We ran r²SCAN on NiPtW₆ (P4/mmm) and found that its average DOS within approximately ±0.2 eV of the Fermi level is 0.730 states/eV per atom.
We ran DFT-LDA on Cu₃AsS₂Se₂ (Fmm2) (+2.4% biaxial strain in the (100) plane) and found that its average DOS within approximately ±0.2 eV of the Fermi level is 0.335 states/eV per atom.